Calculated properties

[r²SCAN] MgAg₂SnS₄ (P4̄2m): V/N = 23.8 Å³ per atom
[PET-OMat-S (machine-learned potential)] Nb4AlGa (Cmmm): lowest optical phonon frequency at Γ (imaginary shown as negative) = 90.93 cm-1
[HSE06] Ta₂Co₃Cu (R3̄m) (remark: doubtful: a missing or small moment may come from starting with too little spin, or none): ΔEf = 0.31 eV atom⁻¹
[r²SCAN] BaHTeI (P6₃mc): compression modulus = 13 GPa
[r²SCAN] Ti₃In₂ (R3̄m): V/N = 19.0 Å³ per atom
[HSE06] Na₅LiSbAs (R3m): ΔEf = -0.46 eV atom⁻¹
[r²SCAN+D3(BJ)] TaSe5 (Cmcm): ΔEf = -0.43 eV atom⁻¹
[PET-OMat-S (machine-learned potential)] RuIr₇ (Fm3̄m) (remark: without LO-TO splitting): top zone-centre optical mode = 194 cm-1
[LDA] Pb₂SSe (P4/mmm): V/N = 25.8 Å³ per atom
[HSE06] Sn₂CdBr₆ (P3̄1m), same cell size and shape as Pb₂CdBr₆: computed direct band gap = 2.982 eV
[optB88-vdW] VSn₃S₇Se (P3m1): net spin moment = 0.08 μ_B/atom
[PBEsol] SnNb₂O₆ (tin niobate) (C2/c), +4.5% isotropic strain within the (001) plane: computed direct band gap = 1.990 eV
[HISS] Pb₈Cd₂SeS₅Te₄ (Cm): computed VBM–CBM gap = 1.10 eV
[MACE-MPA-0 (machine-learned potential)] In₅N₄Sb (R3m): single-crystal elastic constant C44 = 10.60 GPa, ν_VRH = 0.324, vL (polycrystal) = 3.618 km/s, S-wave velocity of the polycrystalline material = 1.845 km/s, Debye characteristic temperature from elastic data = 225.2 K
[r²SCAN] Nb₅AlC₂ (P6̄m2): ΔEf = -0.48 eV atom⁻¹
[PET-OMat-S (machine-learned potential)] Mo5Al2C2N (R-3m): V/N = 12.6 Å³ per atom